DFT results

compound, system, functional, remark, "lowest segregation energy, referenced to a substitutional site in bulk Rh (negative values favour segregation) [eV]"
P at the Σ5 (001) twist grain boundary in fcc Rh, one solute atom per 0.72 nm², RPBE, the same calculation in r2SCAN missed its lab check, -1.29